GGA-PBEsol gives Lu5Ir3 (No. 193) (r2SCAN structure) a ⟨v_F⟩ of 3.64 ×10⁵ m/s.

GGA-PBEsol gives SrAu2 (No. 74) (r2SCAN structure, axes a < b < c) a ⟨v_F⟩ of 8.47 ×10⁵ m/s.

HSE06 gives ThCr2Si2-type BaRu2As2 (I4/mmm) (r2SCAN structure) a ⟨v_F⟩ of 5.73 ×10⁵ m/s.

HSE06 predicts that La2H5 (No. 141) (r2SCAN structure) has a ⟨v_F⟩ of 5.56 ×10⁵ m/s.

HSE06 gives Lu6Ni2Ga (No. 71) (r2SCAN structure, axes a < b < c) a ⟨v_F⟩ of 2.88 ×10⁵ m/s.

LAK gives Laves phase CsBi2 (Fd-3m) (r2SCAN structure) (remark: without dispersion, so weakly bound layers or chains may lie too far apart) a ⟨v_F⟩ of 11.3 ×10⁵ m/s.

GGA-PBEsol gives antiperovskite Ti3InC (Pm-3m) (r2SCAN structure) a ⟨v_F⟩ of 2.57 ×10⁵ m/s.

GGA-PBEsol predicts that Ca4Ni4Ge3 (No. 63) (r2SCAN structure, axes a < b < c) has a ⟨v_F⟩ of 4.85 ×10⁵ m/s.

GGA-PBEsol gives fluorite-type LaH2 (Fm-3m) (r2SCAN structure) a ⟨v_F⟩ of 5.18 ×10⁵ m/s.

GGA-PBEsol gives Li2PdH2 (I4/mmm) (r2SCAN structure) a ⟨v_F⟩ of 7.74 ×10⁵ m/s.

LAK gives ReCoB (No. 62) (r2SCAN structure, axes b < a < c) a ⟨v_F⟩ of 2.47 ×10⁵ m/s.

GGA-PBEsol gives LiCu2Sn (P63/mmc) (r2SCAN structure) a ⟨v_F⟩ of 9.90 ×10⁵ m/s.

HSE06 gives Zr2NiAs2 (No. 194) (r2SCAN structure) a ⟨v_F⟩ of 6.13 ×10⁵ m/s.

HSE06 gives ScNi2Ga (Fm-3m) (r2SCAN structure) a ⟨v_F⟩ of 6.81 ×10⁵ m/s.

GGA-PBEsol gives TiRuSi (Pnma) (r2SCAN structure, axes b < a < c) a ⟨v_F⟩ of 2.02 ×10⁵ m/s.

LAK gives ScFeB4 (No. 55) (r2SCAN structure, axes c < a < b) a ⟨v_F⟩ of 3.55 ×10⁵ m/s.

r²SCAN gives CrB-type NbB (Cmcm) (r2SCAN structure, axes c < a < b) a ⟨v_F⟩ of 7.01 ×10⁵ m/s.

r²SCAN predicts that LiAu3Sn4 (No. 186) (r2SCAN structure) has a ⟨v_F⟩ of 8.74 ×10⁵ m/s.

r2SCAN + spin-orbit coupling gives Pt3Al (Pm-3m) (r2SCAN structure) (remark: the lattice has imaginary phonons at 295 K in one or more functionals) a ⟨v_F⟩ of 3.92 ×10⁵ m/s.

GGA-PBEsol gives LaRhSi (No. 198) (r2SCAN structure) a ⟨v_F⟩ of 3.49 ×10⁵ m/s.

LAK predicts that K6ZnBi5 (No. 59) (r2SCAN structure, axes a < c < b) (remark: without dispersion, so weakly bound layers or chains may lie too far apart; its Fermi surface is small, so slight doping could change this greatly) has a ⟨v_F⟩ of 3.61 ×10⁵ m/s.

r²SCAN predicts that PtSn4-type IrSn4 (r2SCAN structure, axes c < a < b) has a ⟨v_F⟩ of 7.68 ×10⁵ m/s.

LAK gives B2 TiRe (r2SCAN structure) a ⟨v_F⟩ of 7.33 ×10⁵ m/s.

r2SCAN + spin-orbit coupling gives ScNiGa2 (Cmcm) (r2SCAN structure, axes a < c < b) a ⟨v_F⟩ of 5.43 ×10⁵ m/s.

r²SCAN gives CaNi2Ge2 (No. 139) (r2SCAN structure) a ⟨v_F⟩ of 5.70 ×10⁵ m/s.

HSE06 gives Zr2Ir (No. 140) (r2SCAN structure) (remark: the lattice has imaginary phonons at 295 K in one or more functionals) a ⟨v_F⟩ of 4.05 ×10⁵ m/s.

r2SCAN + spin-orbit coupling gives B2 AuZn (No. 221) (r2SCAN structure) (remark: the lattice has imaginary phonons at 295 K in one or more functionals) a ⟨v_F⟩ of 15.3 ×10⁵ m/s.

r²SCAN gives Nb5Si3B (No. 193) (r2SCAN structure) a ⟨v_F⟩ of 4.15 ×10⁵ m/s.

r²SCAN predicts that Sc3Ni2Si3 (No. 63) (r2SCAN structure, axes a < b < c) has a ⟨v_F⟩ of 3.90 ×10⁵ m/s.

HSE06 predicts that D023 Al3Zr (r2SCAN structure) has a ⟨v_F⟩ of 8.67 ×10⁵ m/s.

r²SCAN gives CaAg2Ge2 (No. 139) (r2SCAN structure) a ⟨v_F⟩ of 9.34 ×10⁵ m/s.

HSE06 gives Nb3Rh (Pm-3n) (r2SCAN structure) a ⟨v_F⟩ of 6.00 ×10⁵ m/s.